compound, symmetry, method, remark, excess enthalpy over a mechanical mixture of I4/mmm NiCu₂Si and I4/mmm PdCu₂Si [meV/atom]
NiPdCu₄Si₂, "Cmmm, orthorhombic", HSE06, doubtful: it includes the strain energy of another functional's geometry, 14.48